SiMe3(NHSiMe3) adsorbed on Ge(100)-(2×1), with one Cl on each dimer atom, 0.78 intact molecules per nm² by r2SCAN+rVV10 -> shortest non-bonded adsorbate N to surface Cl distance 3.27 angstrom
NH3 adsorbed on β-Si3N4(0001) with 6.0 Cl and 6.0 NH per nm², coverage 0.67 per nm², intact by r2SCAN+rVV10 -> shortest non-bonded adsorbate N to surface Cl distance 3.29 angstrom, maximum adsorption-induced N–H bond length change 0.001 angstrom